Simulation summary

According to PBEsol on HSE06 geometries, N on O's site next to Sc on Hf's site in HfO2 in Pca21 (charge +1, spin 1/2, on the O site with 3 Hf at a mean 2.10 Å, about C1 symmetry, nucleus: Hf with 7 O at 2.05 to 2.41 Å, 3.22 Å from the atom with the most spin) (remark: the electron may be partly the host's own) has a net spin on the atom (in its Voronoi cell) of 0.010 electrons. According to r²SCAN on HSE06 geometries, oxygen replacing carbon complexed with germanium replacing silicon (O<sub>C</sub>–Ge<sub>Si</sub>) in 4H-silicon carbide (4H polytype, charge +1, spin 1/2, on the hexagonal site of C and the quasi-cubic site of Si, about Cs symmetry, nucleus: C with 3 Si at 1.86 to 1.87 Å and 1 Ge at 1.93 Å, 1.93 Å from the atom with the most spin) has a net spin on the atom (in its Voronoi cell) of 0.057 electrons. At the HSE06 level, Ge on Al's site next to Hf on Al's site in wurtzite AlN in P63mc (charge -1, spin 1/2, about Cs symmetry, nucleus: Hf with 4 N at 2.00 to 2.23 Å and 1 Ge at 2.59 Å, part of the defect and with the most spin) shows a net spin on the atom (in its Voronoi cell) of 0.369 electrons, a net s spin on the atom (in its PAW sphere) of 0.002 electrons, a net p spin on the atom (in its PAW sphere) of 0.004 electrons and a net d spin on the atom (in its PAW sphere) of 0.279 electrons. According to DD-PBE0 on HSE06 geometries, vanadium replacing silicon in zinc blende Si<sub>0.5</sub>Ge<sub>0.5</sub> (an ordered alloy, charge -1, spin 1, about Td symmetry, nucleus: Ge with 4 Si at 2.39 to 2.40 Å, 6.06 Å from the atom with the most spin, mean of 12 alike) has a net spin on the atom (in its Voronoi cell) of -0.003 electrons. According to PBEsol on HSE06 geometries, iron replacing gallium complexed with cadmium replacing gallium (Fe<sub>Ga</sub>–Cd<sub>Ga</sub>) in wurtzite gallium nitride (charge 0, spin 2, about C1 symmetry, nucleus: Fe with 4 N at 1.85 to 1.96 Å, part of the defect and with the most spin) has a net spin on the atom (in its Voronoi cell) of 3.216 electrons. According to PBEsol on HSE06 geometries, a nitrogen substitutional complexed with a carbon substitutional (N<sub>Ge</sub>–C<sub>Ge</sub>) in alpha-germanium (at the measured lattice, charge -2, spin 1/2, about C1 symmetry, nucleus: Ge with 4 Ge at 2.46 to 2.52 Å, 5.59 Å from the atom with the most spin) (remark: probably depends on the cell's size) has a net spin on the atom (in its Voronoi cell) of 0.022 electrons. According to DD-PBE0 on HSE06 geometries, vanadium (V, which isn't a vacancy) on Sn's site in rutile SnO2 in P42/mnm (charge 0, spin 1/2, about D2h symmetry, nucleus: V with 6 O at 1.95 to 1.97 Å, part of the defect and with the most spin) has a net spin on the atom (in its Voronoi cell) of 1.005 electrons. According to HSE06, iron replacing indium (Fe<sub>In</sub>) in zinc blende indium phosphide in No. 216 (charge -1, spin 2, about D2d symmetry, nucleus: P with 4 In at 2.56 to 2.57 Å, 6.42 Å from the atom with the most spin, mean of 4 alike) has a net spin on the atom (in its Voronoi cell) of 0.007 electrons, a net s spin on the atom (in its PAW sphere) of 0.001 electrons and a net p spin on the atom (in its PAW sphere) of 0.004 electrons. At the PBEsol on HSE06 geometries level, an interstitial manganese atom complexed with a gallium substitutional (Mn<sub>i</sub>–Ga<sub>Si</sub>) in c-silicon (charge +1, spin 5/2, about C3v symmetry, nucleus: Si with 4 Si at 2.35 to 2.36 Å, 4.62 Å from the atom with the most spin, mean of 3 alike) shows a net spin on the atom (in its Voronoi cell) of 0.011 electrons. According to r²SCAN on HSE06 geometries, a cadmium substitutional (Cd<sub>C</sub>) in diamond (carbon) (charge 0, spin 1, about C3v symmetry, nucleus: C with 4 C at 1.51 to 1.55 Å, 2.28 Å from the atom with the most spin, mean of 3 alike) has a net spin on the atom (in its Voronoi cell) of 0.029 electrons. According to PBEsol on HSE06 geometries, Ti on Zr's site next to a vacancy of O in monoclinic ZrO2 in P21/c (charge -1, spin 1/2, on the O site with 3 Zr at a mean 2.09 Å, about C1 symmetry, nucleus: Zr with 6 O at 2.04 to 2.29 Å, 3.85 Å from the atom with the most spin) has a net spin on the atom (in its Voronoi cell) of -0.049 electrons. According to DD-PBE0 on HSE06 geometries, copper replacing lanthanum (Cu<sub>La</sub>) in hexagonal lanthana in No. 164 (charge +1, spin 1/2, about C1 symmetry, nucleus: La with 7 O at 2.34 to 2.82 Å, 2.73 Å from the atom with the most spin) (remark: a lower, rearranged state exists) has a net spin on the atom (in its Voronoi cell) of -0.005 electrons.